Calculated properties

| Compound | Symmetry | System | Theory | Result |
|---|---|---|---|---|
| monoclinic FeMnO3 | P21/m, no. 11 | at 4 GPa | r²SCAN | magnetic moment 1.4 μB/atom |
| triclinic In3AuO6 | P-1, no. 2 | at 2 GPa | PBEsol | onset of strong absorption (10 per μm) 2.464 eV; reflectance at 589 nm 24.93 %; refractive index at 589 nm 2.972; extinction coefficient at 589 nm 0.242; refractive index at 193 nm 2.091; extinction coefficient at 193 nm 0.947 |